Crystal & Space group & System & Method & Remark & Surface formation energy [J m⁻²] \\
\hline
(11-20) HfNiP surface & P63/mmc & 7.4-Å-thick slab & PET-OMat-S (machine-learned potential) & - & 1.96 \\
(001) ScZr2Fe surface & Pnma & 8.5-Å-thick slab & HSE03 & doubtful: it includes the strain energy of another functional's geometry & 1.65 \\
(11-20) MgZr3Rh4 surface & R-3m & 6.8-Å-thick slab & SevenNet-l3i5 (machine-learned potential) & - & 1.14 \\
(100) LaSnO surface & P4/nmm & 6.1-Å-thick slab & HSE06 & doubtful: it includes the strain energy of another functional's geometry & 0.62 \\
(100) Hf3Zr2Mn surface & Cmmm & 9.7-Å-thick slab & r2SCAN+rVV10 & doubtful: it includes the strain energy of another functional's geometry & 1.99 \\
(100) ordered ZnS0.6Se0.4 surface & Imm2 & 5.8-Å-thick slab & PBEsol & - & 0.51 \\
Rb2ZnGe & Cmcm & (010) surface, 11.8 Å film & vdW-DF2 & doubtful: it includes the strain energy of another functional's geometry & 0.56 \\
(010) Ba4AsSe2 surface & Cmcm & 15.1-Å-thick slab & HSE06 & doubtful: it includes the strain energy of another functional's geometry & 0.42 \\
MnAu2Sn6 & Immm & (001) surface, 7.1 Å film & PBEsol & - & 0.57 \\
(100) V5Pd7 surface & C2/m & 12.2-Å-thick slab & r2SCAN & doubtful: the cells may be in different spin or electronic states, so their differences needn't come from the stated change & 2.24 \\
(11-20) RbHS surface & R3m & 10.3-Å-thick slab & r2SCAN+D3(BJ) & - & 0.28 \\
(11-20) Pd2Ni2AgIn5 surface & P3m1 & 4.4-Å-thick slab & HSE06 & doubtful: it includes the strain energy of another functional's geometry & 0.94 \\
Sr4SbTe2Cl & I4/mmm & (100) surface, 16.3 Å film & PBEsol & - & 0.34 \\
Bi4S5Se & C2/m & (010) surface, 4.0 Å film & PET-OMat-S+D3(BJ) (machine-learned potential) & - & 0.35 \\
TiRu2Ge & Fm-3m & (110) surface, 10.6 Å film & WC & doubtful: it includes the strain energy of another functional's geometry & 2.44 \\
Ti2Nb3N5 & I4/mmm & (110) surface, 4.3 Å film & SevenNet-0 (machine-learned potential) & - & 1.05 \\
HfRhNiZn & I-4m2 & (100) surface, 8.1 Å film & PBEsol & - & 2.15 \\
Y3RhAl3Sn2 & P-62m & (10-10) surface, 12.4 Å film & vdW-DF3-opt2 & doubtful: it includes the strain energy of another functional's geometry & 1.22 \\
(010) LuSeO3F surface & P21/m & 13.8-Å-thick slab & HSE06 & - & 0.43 \\
LiBa2AgP2 & P-6m2 & (11-20) surface, 8.9 Å film & r2SCAN+D3(BJ)-ATM+SOC & doubtful: it includes the strain energy of another functional's geometry & 0.89 \\
(110) Pd8Si2S surface & C2/m & 3.8-Å-thick slab & TM & doubtful: it includes the strain energy of another functional's geometry & 1.79 \\
(11-20) SrCa2Mg2Ga2 surface & R-3m & 7.3-Å-thick slab & PET-OMat-S (machine-learned potential) & - & 0.61 \\
(110) BaScAuTe3 surface & Cmcm & 8.3-Å-thick slab & BEEF-vdW & doubtful: it includes the strain energy of another functional's geometry & 0.37 \\
(101) Co5Si surface & P4/mmm & 7.4-Å-thick slab & HSE06 & doubtful: it includes the strain energy of another functional's geometry & 1.89 \\